Calculated properties

otherwise H-terminated Si(110), band of the Si-H stretch of SiH bonded to three Si (2 modes per cell) at the reacting site after the step SiH2Cl2(g) → SiH2Cl* + Cl* (at two bonded surface atoms (bare Ge and bare Ge)), 1.3 nm² per periodic cell / r2SCAN+rVV10 (remark: the product may have lower forms) / avg. bond length (stretching bonds): 1.489 angstrom / Cartesian force constant of the bonded pair projected onto the bond axis: 16.3 eV/Å²